Crystal & Space group & Method & Mean distance between the gallium site and the 3 closest atoms [Å] \\
\hline
GaB3N3P & Cm, monoclinic & PBE+D3(BJ) & 1.816 \\